According to r2SCAN, YTaS₆ (space group Pm, No. 6) (remark: doubtful: it includes the strain energy of another functional's geometry) has an enthalpy of formation of -1.16 eV/atom.